Relaxed structures from a DFT study of SiH3 adsorbed on Si-terminated Mo3Si(110) precovered with 4.4 Cl per nm²

They can include metastable forms and reference structures, such as a clean host or a free molecule. Learned potentials proposed many of the starting structures, and made any amorphous part.

A slab (Cl6H3Mo48Si25), relaxed in rev-vdW-DF2 with the first 32 atoms held:
82
Lattice="11.9807 0 0 -3.9936 11.2955 0 0 0 22.5" pbc="T T F"
Si 5.99 0 6
Si 9.984 1.412 6
Si 1.997 2.824 6
Si 5.99 4.236 6
Si -1.997 5.648 6
Si 1.997 7.06 6
Si 5.99 8.472 6
Si -1.997 9.884 6
Mo 0.499 0.706 6.865
Mo 3.494 0.706 6.865
Mo -0.499 3.53 6.865
Mo 8.486 3.53 6.865
Mo 4.493 6.354 6.865
Mo 7.488 6.354 6.865
Mo 0.499 9.178 6.865
Mo 3.494 9.178 6.865
Mo 7.987 0.706 7.729
Mo 5.99 2.118 7.729
Mo 3.994 3.53 7.729
Mo 1.997 4.942 7.729
Mo 0 6.354 7.729
Mo -1.997 7.766 7.729
Mo 7.987 9.178 7.729
Mo 5.99 10.589 7.729
Mo 1.498 2.118 8.594
Mo 10.483 2.118 8.594
Mo 6.489 4.942 8.594
Mo 9.485 4.942 8.594
Mo 2.496 7.766 8.594
Mo 5.491 7.766 8.594
Mo -1.498 10.589 8.594
Mo 1.498 10.589 8.594
Si 11.973 0.001 9.429
Si 4.009 1.412 9.425
Si 7.986 2.824 9.417
Si 0.005 4.247 9.435
Si 3.996 5.643 9.444
Si 7.979 7.064 9.445
Si -0.002 8.457 9.438
Si 4.006 9.891 9.443
Mo 6.566 0.772 10.331
Mo 5.445 3.431 10.337
Mo 2.556 3.616 10.322
Mo 1.462 6.267 10.337
Mo -1.457 6.436 10.334
Mo -2.549 9.085 10.327
Mo 6.524 9.273 10.346
Mo 9.439 0.631 10.373
Mo 2.011 0.713 11.095
Mo 0.028 2.14 11.114
Mo 9.974 3.531 11.093
Mo 5.979 6.337 11.104
Mo 2.007 9.177 11.13
Mo -0.008 10.576 11.098
Mo 7.987 4.947 11.158
Mo 3.983 7.753 11.175
Mo 4.356 1.948 12.072
Mo 0.414 4.769 12.09
Mo 8.409 7.594 12.116
Mo -0.415 7.934 12.112
Mo 7.62 10.784 12.063
Mo 7.566 2.266 12.181
Mo 3.579 5.086 12.161
Mo 4.378 10.459 12.309
Si 10.07 1.449 12.709
Si 2.058 2.897 12.689
Si 5.99 4.205 12.698
Si -1.988 5.696 12.71
Si 1.983 6.989 12.719
Si 5.959 8.479 12.681
Si -1.98 9.835 12.69
Si 1.978 11.264 12.677
H 7.348 2.227 13.986
H 4.721 10.324 14.047
Si 8.346 0.838 14.145
Cl 4.862 0.806 14.449
Cl -0.829 4.862 14.438
Cl 0.83 7.822 14.447
Cl 7.111 7.82 14.433
Cl -3.166 10.684 14.403
Cl 4.836 4.82 14.508
H 8.268 0.832 15.628

A slab (Cl6H3Mo48Si25), relaxed in rev-vdW-DF2 with the first 32 atoms held:
82
Lattice="11.9807 0 0 -3.9936 11.2955 0 0 0 22.5" pbc="T T F"
Si 5.99 0 6
Si 9.984 1.412 6
Si 1.997 2.824 6
Si 5.99 4.236 6
Si -1.997 5.648 6
Si 1.997 7.06 6
Si 5.99 8.472 6
Si -1.997 9.884 6
Mo 0.499 0.706 6.865
Mo 3.494 0.706 6.865
Mo -0.499 3.53 6.865
Mo 8.486 3.53 6.865
Mo 4.493 6.354 6.865
Mo 7.488 6.354 6.865
Mo 0.499 9.178 6.865
Mo 3.494 9.178 6.865
Mo 7.987 0.706 7.729
Mo 5.99 2.118 7.729
Mo 3.994 3.53 7.729
Mo 1.997 4.942 7.729
Mo 0 6.354 7.729
Mo -1.997 7.766 7.729
Mo 7.987 9.178 7.729
Mo 5.99 10.589 7.729
Mo 1.498 2.118 8.594
Mo 10.483 2.118 8.594
Mo 6.489 4.942 8.594
Mo 9.485 4.942 8.594
Mo 2.496 7.766 8.594
Mo 5.491 7.766 8.594
Mo -1.498 10.589 8.594
Mo 1.498 10.589 8.594
Si 4.002 1.418 9.428
Si 7.975 2.82 9.424
Si 0.012 4.24 9.424
Si 3.985 5.642 9.427
Si 7.987 7.066 9.447
Si 0.002 8.465 9.437
Si 3.992 9.89 9.437
Si 7.987 11.29 9.447
Mo 9.434 0.612 10.329
Mo 6.527 0.805 10.342
Mo 5.443 3.456 10.348
Mo 2.545 3.603 10.347
Mo 1.461 6.254 10.342
Mo -1.447 6.448 10.329
Mo -2.538 9.093 10.333
Mo 6.532 9.262 10.333
Mo 2.015 0.719 11.116
Mo -0.003 2.117 11.129
Mo 9.984 3.53 11.074
Mo 7.991 4.943 11.129
Mo 5.972 6.341 11.116
Mo 1.997 9.178 11.086
Mo 3.999 7.775 11.154
Mo -0.006 10.58 11.155
Mo 7.605 2.317 12.085
Mo 0.382 4.742 12.086
Mo 8.4 7.591 12.113
Mo -0.42 7.946 12.117
Mo 4.414 10.409 12.117
Mo 7.574 10.764 12.113
Mo 4.414 1.948 12.243
Mo 3.573 5.111 12.242
Si 9.993 1.367 12.686
Si 2.001 2.861 12.709
Si 5.988 4.2 12.709
Si -2.006 5.693 12.686
Si 2.012 7.063 12.681
Si 6.008 8.514 12.708
Si -2.014 9.841 12.709
Si 1.982 11.292 12.681
H 4.627 1.86 14.017
H 3.362 5.2 14.017
Si 3.999 3.532 14.116
Cl 8.789 2.178 14.404
Cl -0.802 4.882 14.404
Cl 7.169 7.702 14.449
Cl 0.854 7.75 14.436
Cl 3.139 10.605 14.436
Cl -3.175 10.654 14.449
H 3.997 3.533 15.6

A slab (Cl6H3Mo48Si25), relaxed in rev-vdW-DF2 with the first 32 atoms held:
82
Lattice="11.9807 0 0 -3.9936 11.2955 0 0 0 22.5" pbc="T T F"
Si 5.99 0 6
Si 9.984 1.412 6
Si 1.997 2.824 6
Si 5.99 4.236 6
Si -1.997 5.648 6
Si 1.997 7.06 6
Si 5.99 8.472 6
Si -1.997 9.884 6
Mo 0.499 0.706 6.865
Mo 3.494 0.706 6.865
Mo -0.499 3.53 6.865
Mo 8.486 3.53 6.865
Mo 4.493 6.354 6.865
Mo 7.488 6.354 6.865
Mo 0.499 9.178 6.865
Mo 3.494 9.178 6.865
Mo 7.987 0.706 7.729
Mo 5.99 2.118 7.729
Mo 3.994 3.53 7.729
Mo 1.997 4.942 7.729
Mo 0 6.354 7.729
Mo -1.997 7.766 7.729
Mo 7.987 9.178 7.729
Mo 5.99 10.589 7.729
Mo 1.498 2.118 8.594
Mo 10.483 2.118 8.594
Mo 6.489 4.942 8.594
Mo 9.485 4.942 8.594
Mo 2.496 7.766 8.594
Mo 5.491 7.766 8.594
Mo -1.498 10.589 8.594
Mo 1.498 10.589 8.594
Si 3.991 1.42 9.438
Si 7.984 2.819 9.447
Si 0.005 4.237 9.426
Si 3.991 5.648 9.432
Si 8.004 7.066 9.418
Si -0.015 8.472 9.43
Si 3.996 9.893 9.438
Si -3.982 11.29 9.441
Mo 9.445 0.62 10.332
Mo 6.53 0.793 10.336
Mo 5.443 3.446 10.335
Mo 2.532 3.634 10.342
Mo 1.446 6.283 10.328
Mo -1.45 6.432 10.345
Mo 6.554 9.263 10.308
Mo -2.546 9.07 10.372
Mo 1.997 0.706 11.091
Mo 10.004 3.532 11.104
Mo 7.994 4.952 11.134
Mo 6.012 6.382 11.102
Mo 4 7.782 11.111
Mo 1.979 9.169 11.112
Mo -0.002 2.107 11.153
Mo 0.006 10.6 11.158
Mo 4.405 1.941 12.116
Mo 7.58 2.301 12.111
Mo 3.611 5.152 12.079
Mo 4.406 10.431 12.091
Mo 7.551 10.747 12.13
Mo 0.451 4.783 12.225
Mo 8.312 7.528 12.213
Mo -0.406 7.922 12.246
Si 5.994 0.052 12.708
Si 9.971 1.369 12.711
Si 1.988 2.826 12.688
Si 6.012 4.201 12.691
Si -1.989 5.635 12.685
Si 1.997 7.025 12.686
Si 6.008 8.564 12.661
Si -1.974 9.887 12.688
H 0.618 4.753 14.018
H -0.677 8.052 14.004
Si -0.178 6.311 14.121
Cl 3.173 2.153 14.438
Cl 8.807 2.196 14.443
Cl 4.846 5.035 14.393
Cl 3.155 10.538 14.435
Cl -3.108 10.608 14.425
Cl 8.167 7.401 14.615
H -0.117 6.333 15.602

A slab (Cl6H3Mo48Si25), relaxed in rev-vdW-DF2 with the first 32 atoms held:
82
Lattice="11.9807 0 0 -3.9936 11.2955 0 0 0 22.5" pbc="T T F"
Si 5.99 0 6
Si 9.984 1.412 6
Si 1.997 2.824 6
Si 5.99 4.236 6
Si -1.997 5.648 6
Si 1.997 7.06 6
Si 5.99 8.472 6
Si -1.997 9.884 6
Mo 0.499 0.706 6.865
Mo 3.494 0.706 6.865
Mo -0.499 3.53 6.865
Mo 8.486 3.53 6.865
Mo 4.493 6.354 6.865
Mo 7.488 6.354 6.865
Mo 0.499 9.178 6.865
Mo 3.494 9.178 6.865
Mo 7.987 0.706 7.729
Mo 5.99 2.118 7.729
Mo 3.994 3.53 7.729
Mo 1.997 4.942 7.729
Mo 0 6.354 7.729
Mo -1.997 7.766 7.729
Mo 7.987 9.178 7.729
Mo 5.99 10.589 7.729
Mo 1.498 2.118 8.594
Mo 10.483 2.118 8.594
Mo 6.489 4.942 8.594
Mo 9.485 4.942 8.594
Mo 2.496 7.766 8.594
Mo 5.491 7.766 8.594
Mo -1.498 10.589 8.594
Mo 1.498 10.589 8.594
Si 3.981 1.396 9.445
Si 7.991 2.814 9.44
Si 0.003 4.242 9.422
Si 7.988 7.058 9.445
Si -0.015 8.47 9.439
Si 3.999 9.875 9.427
Si 0.008 0.009 9.463
Si 3.978 5.637 9.454
Mo 9.451 0.597 10.334
Mo 6.558 0.776 10.321
Mo 5.453 3.448 10.307
Mo 2.526 3.606 10.346
Mo 1.451 6.273 10.329
Mo -1.459 6.443 10.335
Mo -2.562 9.105 10.318
Mo 6.529 9.25 10.306
Mo -0.008 2.149 11.123
Mo 9.976 3.539 11.08
Mo 5.988 6.347 11.102
Mo 1.998 9.173 11.081
Mo 2.002 0.715 11.185
Mo 7.978 4.932 11.161
Mo 4.003 7.766 11.162
Mo 0 10.579 11.153
Mo 4.475 2.028 12.039
Mo 7.536 2.274 12.108
Mo 0.414 4.779 12.081
Mo 3.587 5.093 12.144
Mo 8.396 7.585 12.142
Mo -0.404 7.924 12.099
Mo 4.398 10.381 12.104
Mo 7.588 10.753 12.231
Si 5.984 0.036 12.691
Si 9.989 1.399 12.656
Si 2.096 2.913 12.742
Si 5.963 4.193 12.732
Si -1.995 5.673 12.701
Si 2.013 7.013 12.697
Si 6.05 8.524 12.721
Si -2.065 9.736 12.676
Si 0.917 0.873 13.829
H 7.637 10.774 14.01
Cl 8.847 2.108 14.404
Cl -0.785 4.879 14.412
Cl 0.834 7.803 14.414
Cl 3.227 10.523 14.402
Cl 4.826 4.963 14.504
Cl 7.208 7.713 14.485
H 1.992 0.318 14.723
H 0.201 1.88 14.682

A slab (Cl6Mo48Si24), relaxed in rev-vdW-DF2 with the first 32 atoms held:
78
Lattice="11.9807 0 0 -3.9936 11.2955 0 0 0 22.5" pbc="T T F"
Si 5.99 0 6
Si 9.984 1.412 6
Si 1.997 2.824 6
Si 5.99 4.236 6
Si -1.997 5.648 6
Si 1.997 7.06 6
Si 5.99 8.472 6
Si -1.997 9.884 6
Mo 0.499 0.706 6.865
Mo 3.494 0.706 6.865
Mo -0.499 3.53 6.865
Mo 8.486 3.53 6.865
Mo 4.493 6.354 6.865
Mo 7.488 6.354 6.865
Mo 0.499 9.178 6.865
Mo 3.494 9.178 6.865
Mo 7.987 0.706 7.729
Mo 5.99 2.118 7.729
Mo 3.994 3.53 7.729
Mo 1.997 4.942 7.729
Mo 0 6.354 7.729
Mo -1.997 7.766 7.729
Mo 7.987 9.178 7.729
Mo 5.99 10.589 7.729
Mo 1.498 2.118 8.594
Mo 10.483 2.118 8.594
Mo 6.489 4.942 8.594
Mo 9.485 4.942 8.594
Mo 2.496 7.766 8.594
Mo 5.491 7.766 8.594
Mo -1.498 10.589 8.594
Mo 1.498 10.589 8.594
Si 3.999 1.419 9.428
Si 7.983 2.834 9.429
Si -0.001 4.24 9.445
Si 3.987 5.656 9.448
Si 7.991 7.056 9.444
Si 0.005 8.466 9.45
Si 3.996 9.867 9.441
Si -3.986 11.293 9.434
Mo 9.443 0.603 10.308
Mo 6.543 0.788 10.311
Mo 5.411 3.465 10.324
Mo 2.538 3.622 10.322
Mo 1.46 6.271 10.343
Mo -1.454 6.439 10.338
Mo -2.542 9.084 10.345
Mo 6.555 9.252 10.33
Mo 2.011 0.715 11.103
Mo -0.005 2.109 11.143
Mo 9.969 3.51 11.113
Mo 5.982 6.345 11.103
Mo 2.02 9.205 11.14
Mo 0.01 10.593 11.113
Mo 7.979 4.937 11.164
Mo 4.004 7.777 11.183
Mo 7.548 2.2 12.041
Mo 4.381 1.98 12.068
Mo 0.417 4.761 12.09
Mo 8.397 7.571 12.122
Mo -0.411 7.945 12.114
Mo 4.459 10.543 12.139
Mo 7.564 10.748 12.081
Mo 3.572 5.096 12.156
Si 6.059 0.033 12.724
Si 9.925 1.36 12.69
Si 2.053 2.883 12.689
Si 5.983 4.166 12.709
Si -1.985 5.691 12.712
Si 1.993 7.009 12.722
Si 5.994 8.532 12.707
Si -1.96 9.858 12.695
Cl -0.825 4.864 14.429
Cl 7.194 7.723 14.422
Cl 0.818 7.823 14.44
Cl -3.137 10.647 14.405
Cl 4.873 0.797 14.455
Cl 4.788 4.884 14.476
